First-principles data

HSE06 gives neutral antisite Al on the Zn sublattice in PtZn2Al (P63/mmc, #194) (32 atoms/cell) an electronic density of states near the Fermi level (within about 0.4 eV) of 0.178 states/eV per atom. MVS predicts that Ta substituting for Y (next to 3 N) in Y8CN3 (R-3m) (1 in 32) has an electronic density of states near the Fermi level (within about 0.4 eV) of 0.581 states/eV per atom. HSE06 predicts that Sc substituting for Pt (10-fold site) in Pt3Ge2 (Cmcm) (1 in 18) has an electronic density of states near the Fermi level (within about 0.4 eV) of 0.272 states/eV per atom. PBEsol gives a neutral vacancy on the Nb sublattice in Nb2Rh3Zn (P4/mmm, #123) (24 atoms/cell) an electronic density of states near the Fermi level (within about 0.4 eV) of 0.661 states/eV per atom. PBEsol predicts that a substitutional Y impurity in palladium (Fm-3m, #225) (substitution level 1/27) has an electronic density of states near the Fermi level (within about 0.4 eV) of 1.504 states/eV per atom. rev-vdW-DF2 gives CoPtNi6 (P-6m2) an electronic density of states near the Fermi level (within about 0.4 eV) of 1.540 states/eV per atom, a spin polarization near the Fermi level of -64.51 % and a maximum atom-resolved spin moment of 1.840 Bohr magnetons. PBEsol gives Be substituting for As in Cu3AsS4 (P-43m, #215) (substitution level 1/4) an electronic density of states near the Fermi level (within about 0.4 eV) of 0.477 states/eV per atom. PBEsol gives a neutral Cu interstitial in Au5Ag2Cu (C2/m) (32-atom cell) an electronic density of states near the Fermi level (within about 0.4 eV) of 0.296 states/eV per atom. PBEsol gives In substituting for Al in MoSi2-type Au2Al (substitution level 1/9) an electronic density of states near the Fermi level (within about 0.4 eV) of 0.245 states/eV per atom. r²SCAN+SOC predicts that Y2Pt3CuGe4 (P-4m2, #115) has an electronic density of states near the Fermi level (within about 0.4 eV) of 0.399 states/eV per atom. vdW-DF3-opt2 predicts that Bi substituting for Sn (site 1 of 2) in Pd12CuSn3 (P4/mmm) (1 in 6) has an electronic density of states near the Fermi level (within about 0.4 eV) of 0.694 states/eV per atom. TM predicts that Cr substituting for Nb (site 2 of 2) in Nb2Mo2S3Se5 (P3m1, #156) (substitution level 1/6) has an electronic density of states near the Fermi level (within about 0.4 eV) of 0.360 states/eV per atom, a spin polarization near the Fermi level of -20.10 %, a total spin moment m_s of the cell of 1.889 Bohr magnetons and a maximum atom-resolved spin moment of 2.033 Bohr magnetons. OFR2 gives a neutral Mg-on-Pt antisite (site 2 of 4) in MgPt9Al2 (P4/mmm) (48-atom cell) an electronic density of states near the Fermi level (within about 0.4 eV) of 0.602 states/eV per atom. SOGGA predicts that a neutral vacancy on the Nb sublattice (16-fold site) in Ta2Nb4Si5 (C2/c, #15) (44 atoms/cell) has an electronic density of states near the Fermi level (within about 0.4 eV) of 0.485 states/eV per atom. r²SCAN+SOC gives Al substituting for Ga (5-fold site) in SrIn4Ga3 (P4/mmm, #123) (substitution level 1/12) an electronic density of states near the Fermi level (within about 0.4 eV) of 0.312 states/eV per atom. r²SCAN+rVV10 predicts that Nb2MoWSe8 (Pmm2, #25) has an electronic density of states near the Fermi level (within about 0.4 eV) of 0.476 states/eV per atom and a ΔE_mix vs. Pmma NbMoSe4 and Pmma NbWSe4 of -0.107 meV/atom. LDA predicts that Se substituting for As in In2AlN2As (P3m1, #156) (substitution level 1/4) has an electronic density of states near the Fermi level (within about 0.4 eV) of 0.074 states/eV per atom. PBEsol gives Ag substituting for Mg in MgScZnIn (F-43m, #216) (substitution level 1/8) an electronic density of states near the Fermi level (within about 0.4 eV) of 0.372 states/eV per atom. r2SCAN gives a neutral S vacancy (next to 1 Nb and 2 W) in NbW3S6Se2 (Imm2) (24-atom cell) an electronic density of states near the Fermi level (within about 0.4 eV) of 0.254 states/eV per atom. HSE06 gives LaAgGa2 (Cmcm, #63) an electronic density of states near the Fermi level (within about 0.4 eV) of 0.328 states/eV per atom, a polycrystalline shear modulus in the Voigt-Reuss-Hill approximation of 42.57 GPa, a Hill-averaged Young's modulus of 105.3 GPa, a highest zone-center phonon frequency of the computed cell of 211.7 cm^-1, a ν_H of 0.237 and a longitudinal acoustic velocity (polycrystalline average) of 4.081 km s⁻¹. r2SCAN gives molybdenum mononitride (Pm-3m, #221) an electronic density of states near the Fermi level (within about 0.4 eV) of 0.335 states/eV per atom. AM05 predicts that Ba3Sc2O7 (I4/mmm) (remark: doubtful: a missing or small moment may come from starting with too little spin, or none) has an electronic density of states near the Fermi level (within about 0.4 eV) of 0.937 states/eV per atom. PBEsol predicts that Au substituting for Nb in A15 niobium-germanium (substitution level 1/24) has an electronic density of states near the Fermi level (within about 0.4 eV) of 0.869 states/eV per atom. r²SCAN+rVV10 gives Ni substituting for Pt in TaPtCuZn (F-43m, #216) (substitution level 1/8) an electronic density of states near the Fermi level (within about 0.4 eV) of 0.369 states/eV per atom. PBEsol predicts that a neutral Y vacancy (site 1 of 3) in Y5PdAl4 (P4/mmm) (40-atom cell) has an electronic density of states near the Fermi level (within about 0.4 eV) of 0.573 states/eV per atom. HSE12 predicts that Zn2CuAg (Imma, #74) has an electronic density of states near the Fermi level (within about 0.4 eV) of 0.211 states/eV per atom. r2SCAN gives Fe substituting for Cr in HfCrAs (P31m, #157) (substitution level 1/9) an electronic density of states near the Fermi level (within about 0.4 eV) of 0.643 states/eV per atom, a spin polarization near the Fermi level of -11.87 %, a total spin moment m_s of the cell of 10.48 Bohr magnetons and a maximum atom-resolved spin moment of 2.408 Bohr magnetons. HSE06 gives P substituting for As (next to 2 As and 8 V) in V5As3 (C2/c) (1 in 12) an electronic density of states near the Fermi level (within about 0.4 eV) of 0.425 states/eV per atom. r2SCAN predicts that Hg substituting for Zn (next to 8 Pt and 4 Zn) in Pt5Zn3 (Cmmm, #65) (8.33% Hg-doped) has an electronic density of states near the Fermi level (within about 0.4 eV) of 0.496 states/eV per atom. PBEsol predicts that Fe substituting for Mn (next to 4 Co and 4 Mn) in Hg2CuTi-type Mn2CoGa (substitution level 1/16) (remark: doubtful) has an electronic density of states near the Fermi level (within about 0.4 eV) of 0.621 states/eV per atom, a spin polarization near the Fermi level of 39.96 %, a total spin moment m_s of the cell of 17.05 Bohr magnetons and a maximum atom-resolved spin moment of 2.569 Bohr magnetons. r2SCAN predicts that Cu substituting for Ru in Ba3CaRu2O9 (P-3m1, #164) (25% Cu-doped) (remark: doubtful: two programs disagree under PBEsol) has an electronic density of states near the Fermi level (within about 0.4 eV) of 0.396 states/eV per atom, a total spin moment m_s of the cell of 3.218 Bohr magnetons and a maximum atom-resolved spin moment of 1.521 Bohr magnetons. r²SCAN+rVV10 gives Ti5Sb3 (I4/mcm) an electronic density of states near the Fermi level (within about 0.4 eV) of 0.905 states/eV per atom.